Simulation summary

With evGW@r2SCAN, we obtain for CuGeF6 (P-1) (-1.5% biaxial (001) strain at constant perpendicular cell length) a theoretical band gap Eg of 9.43 eV.
Calculations on CdLi2GeS2Se2 (C2) with DD-PBE0 yield a theoretical band gap Eg of 3.13 eV.
Calculations on hcp calcium (P6_3/mmc) with TPSS (remark: doubtful: it includes the strain energy of another functional's geometry) yield an E − E_fcc of 1.73 meV atom⁻¹.
With HSE06+BSE, we obtain for ordered Ba0.5Sr0.5Cl2 (P4/mmm) ((1+1) SL) a n(589 nm) with excitonic effects of 1.890.
With r2SCAN meta-GGA, we obtain for K6B2AsP3 (P1) a theoretical density of 1.989 g cm⁻³, an average nearest-neighbor distance ⟨dNN⟩ of 2.461 angstrom, a unit cell dimension a of 6.472 angstrom, a unit-cell edge length b of 6.490 angstrom, a lattice parameter c of 9.061 angstrom and a mean nearest-neighbour distance of P of 1.768 angstrom.
With OFR2, we obtain for SrAuIn2Ge (strontium gold indium germanide) (I4mm) (uniaxially strained by +1% along [110]) a mean density of states in a window of roughly ±0.2 eV centred on EF of 0.253 states/eV per atom, a ΔE vs. the undeformed cell of 0.747 meV atom⁻¹ and a uniaxial tensile stress (negative in compression) of 0.740 GPa.
Calculations on ZnYSbO (P4/nmm) with DFT (PBEsol) (remark: doubtful: the gap is so narrow that the bands may be inverted) yield a CBM effective mass of 0.88 mₑ.
Calculations on intermetallic TaRh2Al (P4/mmm) with DFT (PBEsol) yield a formation enthalpy of -0.81 eV per atom.
With DFT (PBEsol), we obtain for intermetallic HfPdAuGa (F-43m) a formation enthalpy of -0.58 eV per atom.
Calculations on NbFe5 (F-43m) (at 6 GPa) with DFT (PBEsol) yield a lowest optical phonon frequency at Γ (imaginary shown as negative) of 163.5 cm^-1.
With HSE06 hybrid DFT, we obtain for KLu2NbO6 (potassium lutetium niobium oxide) (R3) a theoretical direct gap Eg,dir of 5.339 eV, a Voigt–Reuss–Hill shear modulus of 56.01 GPa, a polycrystalline Young's modulus (Hill) of 146.2 GPa, an elastic constant C11 of 229.6 GPa, an elastic constant C12 of 111.2 GPa and an elastic constant C13 of 69.97 GPa.
With r2SCAN+rVV10, we obtain for intermetallic MnPt2 (Immm) (remark: not the ground state) a formation enthalpy of -0.45 eV per atom.